According to HISS, francium yttrium lutetium sulfide (Fr3Y2LuS6) [No. 12] has a calculated VBM–CBM gap of 3.39 eV. According to PBEsol+DMFT, LuY2Co9 intermetallic [No. 166] has a calculated VBM–CBM gap of 0.00 eV. According to HSE, the (100) surface plane of Pd2Au2Bi intermetallic [No. 127] (slab thickness = 7.2 Å) has a calculated VBM–CBM gap of 0.00 eV. According to r²SCAN, the (010) surface plane of barium zinc germanide (Ba3Zn4Ge2) [No. 12] (slab thickness = 8.8 Å) has a calculated VBM–CBM gap of 0.00 eV. According to HSE, the (11-20) surface plane of strontium nickel germanide (SrNiGe2) [No. 166] (slab thickness = 4.0 Å) has a calculated VBM–CBM gap of 0.00 eV. According to HSE, the (010) surface plane of MgCd2SSe2 [No. 36] (slab thickness = 10.9 Å) has a calculated VBM–CBM gap of 2.63 eV. At the HSE level, hafnium zirconium nitride (HfZr2N3) [No. 11] shows a calculated VBM–CBM gap of 0.00 eV. At the GGA-PBEsol level, the (001) surface of MgIn4Ga4 [I4/mmm] (7.1 Å film) shows a calculated VBM–CBM gap of 0.00 eV.